Calculated properties

Calculations on Ge4Sn2S3Te3 (P3m1) with PET-OMAD-S (machine-learned potential) (remark: without LO-TO splitting) yield a highest zone-center phonon frequency of 224 cm-1.